Computed values

[HSE06 ΔSCF on r2SCAN geometries] corundum (aluminium oxide), lanthanum dopant on an aluminum site, charge 0, atom: Al with 6 O at 1.89 to 1.94 Å, 3.1 Å from the defect (remark: such values missed their lab check, which had only other elements): ΔE_B(Al 2p) relative to the perfect crystal = -0.25 eV